Formula, Symmetry, Theory, Result
InPS4, I-4, r²SCAN+rVV10, E_f -0.49 eV atom⁻¹
beta-Ga2O3, C2/m, r²SCAN's bands fitted to HSE06's (with spin-orbit coupling), Eg used (HSE06+SOC) 4.18 eV
Rb2PdAs2, Cmcm, r²SCAN+rVV10, lowest optical phonon frequency at Γ 47 cm-1; max. Gamma-point phonon frequency (incl. LO/TO splitting) 288 cm-1
In2CuPSe2, I-4m2, r2SCAN meta-GGA, average volume per atom 25.0 A^3/atom